Q: What does ωB97M-V/SMD//B3LYP-D4 with no outer waters give for [CeCl2(OH)(H2O)4]+ in water (pentagonal bipyramidal, singlet)?
A: The WBI_min(Ce–Cl) is 0.86, the largest Wiberg index of any bond between cerium and chlorine is 0.96, the WBO(Ce–OH) is 1.32, the lowest Ce–O(H2O) WBI is 0.35 and the maximum cerium–water bond order (Wiberg) is 0.39.